Calculated properties

According to r²SCAN, the P interstitial in wolfram (Im-3m, cubic) (most stable site, P next to 6 W) has a Bader charge on P of -1.12 e and a volume of the P atom's Bader basin of 12.7 Å³. According to r2SCAN on r2SCAN+rVV10 geometries, a surface P atom (bonded to 3 In, and to Hf of the adsorbate; 0.3 Å below the adsorbate-free surface's top heavy atom) beside the adsorbed product of the step HfCl4 → HfCl3* + Cl* on clean InP(110) (coverage 0.68 per nm²) (remark: the product may have lower forms) has a ground-state QTAIM charge of P of -1.12 e and a Bader charge on P in the core-hole state, including the charge of the hole of -1.04 e. At the r2SCAN on r2SCAN+rVV10 geometries level, a P atom (in a molecule with no bond to the surface; bonded to 3 O and C) of intact adsorbed BuPO3H2 on SiO2 (amorphous, 4.1 surface OH per nm²) (coverage 0.69 per nm²) (remark: one small patch, and a learned potential made the glass; the surface is metastable, as it has a lower form) shows a ground-state QTAIM charge of P of 3.42 e, a Bader charge on P in the core-hole state, including the charge of the hole of 2.73 e and an adsorbate Bader electron gain in the core-hole state (overstates charge transfer) of 0.09. At the r²SCAN level, phosphorus on a ruthenium site at a coherent twin boundary (CTB) on (111) in elemental ruthenium (Fm-3m, cubic) shows a net atomic charge of P from Bader analysis, site nearest the fault plane of -0.39 e, a nearest-neighbour distance of P at the site closest to the fault plane of 2.665 Å, a Bader charge of P far from the fault of -0.41 e, a shortest bond length of P in the bulk-like region away from the fault of 2.697 Å and a V_rel (far from the fault) of -1.0 Å³. At the r²SCAN level, phosphorus interstitial in amorphous WN (relaxed from the largest voids, mean over sites) (remark: a learned potential made the glass) shows a q_Bader(P) at the energy minimum of -0.11 e, a Bader volume of P at its equilibrium site of 14.6 Å³, a μ(P) at the equilibrium site of 0.0 μB and a nearest-neighbor distance of P in the relaxed structure of 2.05 Å. According to r²SCAN, a pair made of a P dopant on a C site and a C vacancy in 4H-carborundum (4H polytype, charge +1, on the C site with 4 Si at 1.89 Å and the C site with 4 Si at 1.88 to 1.90 Å, atom: P with 4 Si at 2.15 to 2.25 Å, part of the defect) has a P Bader charge q (ground state) of -1.93 e. According to r2SCAN (VASP), Ge-site P substitution at the I3 (T2) fault lying in the (0001) plane of germanium (P63/mmc, hexagonal) (charge +1) has a net atomic charge of P from Bader analysis, site nearest the fault plane of -0.6 e, a d_min(P–Ge) at the site closest to the fault plane of 2.423 Å, a distance of the P atom from its nominal position when occupying the site nearest the fault plane of 0.01 Å, a Bader charge of P far from the fault of -0.6 e, a d_min(P–Ge) far from the fault of 2.422 Å and an off-center displacement of P far from the fault of 0.00 Å. At the r2SCAN on r2SCAN+rVV10 geometries level, a P atom (bonded to 3 H, and to Rh of the surface) of intact adsorbed PH3 on pristine rhodium (111) substrate (coverage 1.01 per nm²) (remark: at best metastable, as a reacted form is lower) shows a ground-state QTAIM charge of P of 1.69 e, a Bader charge on P in the core-hole state, including the charge of the hole of 0.34 e and an adsorbate Bader electron gain in the core-hole state (overstates charge transfer) of 0.79. At the r2SCAN on r2SCAN+rVV10 geometries level, a P atom (bonded to 3 N) of gaseous tris(dimethylamino)phosphine (P(NMe2)3) (isolated molecule) shows a ground-state QTAIM charge of P of 2.07 e and a Bader charge on P in the core-hole state, including the charge of the hole of 1.58 e. At the r²SCAN level, the V_Ru–P complex in ruthenium monoaluminide (Pm-3m, cubic) (P next to 7 Ru and 4 Al, one Al atom moved from its own site to a site of Ru) shows a Bader charge on P of -0.31 e and a volume of the P atom's Bader basin of 12.6 Å³. At the r²SCAN level, P on N's site at the I2 stacking fault on (0001) in AlN (P63mc) (charge 0) shows a net atomic charge of P from Bader analysis, site nearest the fault plane of -2.35 e, a nearest-neighbour distance of P at the site closest to the fault plane of 2.184 Å, a Bader charge of P far from the fault of -2.37 e, a shortest bond length of P in the bulk-like region away from the fault of 2.182 Å and a V_rel (far from the fault) of 15.4 Å³. At the r²SCAN level, antisite P on the Ga sublattice in zinc-blende gallium monophosphide (charge 0) shows a P Bader charge (one atom, 0.6 Å from the defect center) of -0.03 e, a ⟨q_Bader⟩ over 3 P atoms at 2.2 Å from the defect centre of -0.55 e, a P Bader charge (one atom, 2.8 Å from the defect center) of -0.76 e, a ⟨q_Bader⟩ over 3 Ga atoms at 3.4 Å from the defect centre of 0.81 e, a ⟨q_Bader⟩ over 2 Ga atoms at 3.9 Å from the defect centre of 0.80 e and a ⟨q_Bader⟩ over 3 P atoms at 4.0 Å from the defect centre of -0.79 e. At the r2SCAN on r2SCAN+rVV10 geometries level, a P atom (bonded to 3 H, and to Ir of the surface) of intact adsorbed PH3 on pristine iridium (111) substrate (coverage 0.98 per nm²) (remark: at best metastable, as a reacted form is lower) shows a ground-state QTAIM charge of P of 1.76 e, a Bader charge on P in the core-hole state, including the charge of the hole of 0.34 e and an adsorbate Bader electron gain in the core-hole state (overstates charge transfer) of 0.80. At the r²SCAN level, a pair made of a F dopant on an O site and a P dopant on a Si site in disilicon dinitride oxide (Cmc21, orthorhombic) (charge 0, atom: P with 3 N at 1.73 to 1.76 Å, part of the defect) shows a P Bader charge q (ground state) of 2.03 e.